DFT results

With r²SCAN, we obtain for Ca1 Ir2 Si1 Zn1 in P4/nmm an ε′(633 nm) of -0.24 and an Im(ε) at 633 nm of 23.